## gaseous ZrCl3(NMe2)⁻, doublet, anion of: trichloro(dimethylamido)zirconium
ωB97X-D3(BJ) results
shortest Zr-Cl distance (center to ligand): 2.449 Å
longest Zr-Cl distance (center to ligand): 2.462 Å
Zr-N distance: 2.038 Å
smallest Cl-Zr-Cl angle: 102 degrees
largest Cl-Zr-Cl angle: 131 degrees
smallest Cl-Zr-N angle: 99 degrees

## gaseous ZrCl3(NEtMe)
PBE0-D3(BJ) results
shortest Zr-Cl distance (centre to ligand): 2.342 Å
longest Zr-Cl distance (centre to ligand): 2.356 Å
Zr-N distance (centre to ligand): 1.969 Å
intrinsic atomic orbital charge on the central Zr: 1.29 e
Bader charge on the central Zr: 2.36 e

## gaseous ZrCl4(SMe2)⁻, doublet, anion of: tetrachloro(dimethyl sulfide)zirconium
ωB97X-D3(BJ) results
shortest Zr-Cl distance (center to ligand): 2.451 Å
longest Zr-Cl distance (center to ligand): 2.467 Å
Zr-S distance: 2.769 Å
smallest Cl-Zr-Cl angle: 97 degrees
largest Cl-Zr-Cl angle: 136 degrees
smallest Cl-Zr-S angle: 80 degrees

## gaseous ZrCl4(AsH3)⁺, doublet, cation of: (arsine)tetrachlorozirconium
ωB97X-D3(BJ) results
shortest Zr-Cl distance (center to ligand): 2.277 Å
longest Zr-Cl distance (center to ligand): 2.332 Å
Zr-As distance: 3.174 Å
smallest As-Zr-Cl angle: 66 degrees
largest As-Zr-Cl angle: 179 degrees
smallest Cl-Zr-Cl angle: 104 degrees

## gaseous ZrCl4(NCMe)⁻, doublet, in loosely held pieces, anion of: (acetonitrile)tetrachlorozirconium
ωB97X-D3(BJ) results
shortest Zr-Cl distance: 2.414 Å
Zr-N distance: 6.439 Å

## gaseous ZrCl3(NHtBu)
PBE0-D3(BJ) results
shortest Zr-Cl distance (centre to ligand): 2.338 Å
longest Zr-Cl distance (centre to ligand): 2.351 Å
Zr-N distance (centre to ligand): 1.980 Å
intrinsic atomic orbital charge on the central Zr: 1.31 e
Bader charge on the central Zr: 2.38 e

## gaseous ZrCl3(dmp)⁻, doublet, anion of: trichloro(3-dimethylaminopropyl)zirconium
ωB97X-D3(BJ) results
shortest Zr-Cl distance (center to ligand): 2.465 Å
longest Zr-Cl distance (center to ligand): 2.494 Å
Zr-C distance (center to ligand): 2.292 Å
Zr-N distance: 2.486 Å
smallest C-Zr-Cl angle: 90 degrees
largest C-Zr-Cl angle: 140 degrees

## gaseous ZrCl3(NMe2), name: trichloro(dimethylamido)zirconium
ωB97X-D3(BJ) results
shortest Zr-Cl distance (center to ligand): 2.338 Å
longest Zr-Cl distance (center to ligand): 2.352 Å
Zr-N distance: 1.967 Å
smallest Cl-Zr-Cl angle: 110 degrees
largest Cl-Zr-Cl angle: 113 degrees
Cl-Zr-N angle: 107 degrees